First-principles data

IrAl<sub>3</sub>O<sub>6</sub> (space group R3) was studied in r²SCAN, where its magnetic moment equals 0.0 μB per atom. Within r2SCAN+rVV10, Ta<sub>3</sub>Zr<sub>2</sub>Si<sub>4</sub> (space group P2<sub>1</sub>/c) is found to have a magnetic moment of 0.0 μB per atom.